Calculated properties

## Zr<sub>3</sub>AlN (space group Cmcm), +3% axial strain in the [001] direction
MACE-MPA-0 (machine-learned potential) results
strain energy per atom: 8.839 meV atom⁻¹
uniaxial normal stress (compression negative): 5.380 GPa

## AgSnGaF<sub>6</sub> (space group P3), (0001) in-plane biaxial strain of +0.75%
rev-vdW-DF2 results
strain energy per atom: 0.235 meV atom⁻¹
half-trace of the in-plane stress tensor (compression negative): 0.704 GPa

## Rb<sub>3</sub>NiO<sub>2</sub> (space group P4<sub>2</sub>/mnm), +2.25% axial strain in the [110] direction
SevenNet-0 (machine-learned potential) results
strain energy per atom: 1.494 meV atom⁻¹
uniaxial normal stress (compression negative): 0.774 GPa

## MnFe<sub>8</sub>Pd<sub>2</sub>Ni (space group Pmm2), +2.4% axial strain in the [001] direction
MACE-MPA-0 (machine-learned potential) results
strain energy per atom: 1.632 meV atom⁻¹
uniaxial normal stress (compression negative): 1.821 GPa

## HfZrO<sub>4</sub> (space group P-4m2), +2.4% biaxial strain parallel to (001), zero out-of-plane strain
r2SCAN results
strain energy per atom: 22.72 meV atom⁻¹
half-trace of the in-plane stress tensor (compression negative): 13.63 GPa

## CsK<sub>2</sub>AsO<sub>4</sub> (space group I-42m), ε = +1% along [110], all other strain components zero
MACE-MPA-0 (machine-learned potential) results
strain energy per atom: 0.294 meV atom⁻¹
uniaxial normal stress (compression negative): 0.439 GPa

## Cd2Sn2PSb3 (space group C2), +2.4% biaxial strain in the (001) plane, other dimensions held
PBEsol results
strain energy per atom: 11.05 meV atom⁻¹
half-trace of the in-plane stress tensor (compression negative): 2.301 GPa

## Ge<sub>4</sub>SeTe<sub>3</sub> (space group Cm), (001) in-plane biaxial strain of -2.4%
SG4 results
strain energy per atom: 5.433 meV atom⁻¹
half-trace of the in-plane stress tensor (compression negative): -1.694 GPa

## famatinite-type In<sub>3</sub>GaAs<sub>4</sub>, ε = +3% along [001], all other strain components zero
PBEsol results
strain energy per atom: 6.092 meV atom⁻¹
uniaxial normal stress (compression negative): 2.454 GPa

## BaTi2O5 (space group C2/m), +2.25% shear strain between [100] and [010]
r2SCAN results
strain energy per atom: 0.483 meV atom⁻¹
shear stress: 1.879 GPa

## Ca<sub>2</sub>HfTiO<sub>6</sub> (space group I4/m), +2.4% axial strain in the [100] direction
PBEsol results
strain energy per atom: 4.235 meV atom⁻¹
uniaxial normal stress (compression negative): 4.978 GPa

## CSe2 (space group P42/mnm), +2.25% shear strain between [110] and [001]
rVV10 results
strain energy per atom: 0.149 meV atom⁻¹
shear stress: 0.073 GPa